- orthorhombic ordered Rb0.25K0.75Na0.5Li0.5Te (space group Fmm2, no. 42): PBEsol enthalpy of mixing ΔH_mix from the P-4m2 end members K2NaLiTe2 and Rb2NaLiTe2 1.832 meV per atom